Simulation summary

crystal, symmetry, method, result
FeRh5Ga2, I4/mmm, r²SCAN, iron site moment 3.48 μB
Ca6O8Pu, "Fm-3m, No. 225", r²SCAN, plutonium site moment 3.57 μB
GdOs2, "P63/mmc, No. 194", r²SCAN, gadolinium site moment 7.10 μB
CrS4Tl2U, "P2/m, No. 10", r²SCAN, chromium site moment 3.28 μB; uranium site moment 2.09 μB
GaIrRhTi, "F-43m, No. 216", r²SCAN, titanium site moment 0.14 μB; rhodium site moment 0.49 μB; iridium site moment 0.24 μB
OsOF5, Pna21, r2SCAN+rVV10, osmium site moment 0.36 μB; oxygen site moment -0.08 μB
CaCl6CrPb, "Cc, No. 9", r2SCAN+U+rVV10, chromium site moment 3.45 μB
Pd3Sc7, "P63mc, No. 186", r²SCAN, palladium site moment 0.03 μB
PaPu3Rb3S8, "R-3m, No. 166", r2SCAN+rVV10, protactinium site moment 0.82 μB; plutonium site moment 4.76 μB
Cu3MnO16P4, "Pm, No. 6", r2SCAN+U, manganese site moment 3.29 μB
F8K2NpSr, "Pmmm, No. 47", r2SCAN+U, neptunium site moment 2.61 μB
CrI6U, "C2/m, No. 12", r2SCAN+U+rVV10, chromium site moment 3.67 μB; uranium site moment 2.22 μB
CoFe4Mo5O30Sr10, "P1, No. 1", r2SCAN+U, cobalt site moment -2.61 μB
GdIr2, "Fd-3m, No. 227", r²SCAN, gadolinium site moment 7.11 μB; iridium site moment -0.11 μB
La3Y2Mg, P4/mmm, r²SCAN, magnesium site moment -0.07 μB
CuFe2(PO4)3, C2/c, r2SCAN+U, copper site moment -0.78 μB; iron site moment 3.88 μB
FeGa3Ni12, "P4/mmm, No. 123", r²SCAN, iron site moment 3.20 μB
Ag2F8Sb, "C2/m, No. 12", r2SCAN+rVV10, silver site moment 0.31 μB
CrO8SbSc2, "Cmmm, No. 65", r2SCAN+U, chromium site moment 1.06 μB
Ca3CePu2N6, C2/m, r²SCAN, cerium site moment 0.13 μB; plutonium site moment 3.69 μB
CCl12Sc7, "R3, No. 146", r²SCAN, carbon site moment -0.07 μB
F8Pu2Y, "C2/m, No. 12", r²SCAN, plutonium site moment 4.77 μB
Co4NiZr, "F-43m, No. 216", r²SCAN, zirconium site moment -0.38 μB; cobalt site moment 1.77 μB; nickel site moment 0.63 μB
C10H16CoO10, "P-1, No. 2", r2SCAN+U+rVV10, cobalt site moment 2.64 μB